Task: estimate the OFR2 result for Au2RhRu [F222, #22].
Answer: density of states within about 0.4 eV of the Fermi level 1.319 states/eV per atom and energy of mixing from RhAu and RuAu in the I41/amd structure 27.03 meV/atom

Q: What does DFT-PBEsol give for AlIn2ScN4 [Cmmm, #65] (-1% uniaxial strain along [001])?
A: The energy relative to the unstrained cell is 1.192 meV/atom and the uniaxial stress, positive in tension is -3.348 GPa.

Task: estimate the DFT (LDA) result for Cd2MgS2Te [Imm2, #44].
Answer: calculated band gap 1.1 eV

Q: What does DFT (r2SCAN) give for AlAgZr2 [P4/mmm, #123] (+1.5% uniaxial strain along [110]) (remark: without LO-TO splitting)?
A: The highest zone-center phonon is 301 cm-1.